Simulation summary

DFT (r2SCAN) predicts that CoFe (1 1 0) in Pm3̄m (7.9 Å film) (remark: doubtful: it includes the strain energy of another functional's geometry) has an E_surf of 2.67 J m⁻².